Computed values

formula  space group  case  theory  result
WN  Pm-3m  added In atom, having taken the site of one W, which it pushed off  DFT (r2SCAN)  net Bader charge of indium 1.31 e; magnetic moment on the In atom 0 Bohr magnetons; relaxation volume ΔV$_{rel}$ 13.0 Å³; closest In-N contact 2.13 angstrom
ditantalum nitride (Ta$_{2}$N)  #162  In interstitial (In$_\text{i}$)  DFT (r2SCAN)  net Bader charge of indium -0.80 e; magnetic moment on the In atom 0 Bohr magnetons; relaxation volume ΔV$_{rel}$ 25.9 Å³; closest In-Ta contact 2.48 angstrom